DFT results

orthorhombic Zr3Ge2SiN8 in Imm2, substitutional Nb on the Zr site (6-fold site), 1/6 substitution / GGA-PBEsol / substitution energy 1.4 eV
Pt2In3 in P-3m1, Ge substituting for Pt, 1 in 12 / SevenNet-l3i5 (machine-learned potential) / substitution energy 1.9 eV
trigonal TiHf5C3N3 in P3m1, substitutional B on the C site (site 1 of 3), 1/9 substitution / r²SCAN / lattice constant a 3.223 Å / lattice constant c 15.73 Å / mean distance from the doped site to its 6 nearest neighbours 2.275 Å / change in volume per atom 0.681 %
CoPd3Ni4 in I4/mmm, (100) surface, 3.7 Å film / PBEsol+DMFT / calculated band gap 0.0 eV